Simulation summary

USeO₅ (No. 11), N-for-O substitution (NO) (site 1 of 3), site fraction 1/20
functional: RS-DDH
calculated widest gap near the Fermi level: 3.626 eV
calculated gap between filled and empty levels: 3.626 eV
net spin moment of the cell: 1 μB
largest spin moment on one atom: 0.605 μB